α-SnSe, nanosheet, 1 monolayer
functional: rev-vdW-DF2
remark: doubtful
me*: 0.12 m_e

Cd2SnGeP3As (space group P1)
functional: r2SCAN meta-GGA
D_calc: 4.918 g/cc
mean distance to the closest neighbouring atom: 2.432 angstrom
a-axis length: 5.881 angstrom
cell length b: 5.914 angstrom
c-axis lattice parameter: 7.022 angstrom
average bond length from Ge to its 4 closest atoms: 2.366 angstrom

LaAl3O6 (space group C2/c), Hf-on-La substitution, 1 in every 4 substituted
functional: MVS
cell spin magnetic moment: 0.997 Bohr magnetons
maximum spin magnetic moment on a single atom: 0.665 Bohr magnetons

PtTe2 (space group P-3m1), Ni-on-Pt substitution, 1 in every 9 substituted
functional: r2SCAN meta-GGA
N(E) within ~0.4 eV of EF: 0.367 states/eV per atom